DFT results

According to HSE06, Li on Al's site next to Mg on Al's site in wurtzite AlN in P63mc (charge -1, spin 1, about Cs symmetry, nucleus: Al with 4 N at 1.85 to 1.91 Å, 1.85 Å from the atom with the most spin, mean of 2 alike) has a quadrupole coupling constant CQ(²⁷Al) of 4.40 MHz, an EFG asymmetry parameter η of 0.41, a spin-up minus spin-down electron count in the atom's Voronoi cell of -0.001 electrons, a Ns↑ − Ns↓ in the atom's PAW sphere of -0.003 electrons, an integrated p spin density inside the atomic PAW sphere of -0.005 electrons and an atomic d spin population ρd (PAW sphere) of 0.004 electrons.